First-principles data

Crystal; Case; Functional; Remark; Vertical level above valence band of ZnO (charge +1 to 0) [eV]; Relaxation energy after the vertical transition (charge +1 to 0) [eV]; Vertical level above valence band of ZnO (charge 0 to +1) [eV]; Relaxation energy after the vertical transition (charge 0 to +1) [eV]; Mass-weighted displacement ΔQ between the charge states (+1/0) [amu^½ Å]
an O vacancy near the interface of amorphous Al2O3 on ZnO(11-20); 3.8 Å into the ZnO from interface 1, at a site bonded to 4 Zn; HSE06; "one site in one model; a metastable level; this method missed its lab check; includes rebonding"; 2.60; 1.22; 0.16; 1.22; 6.0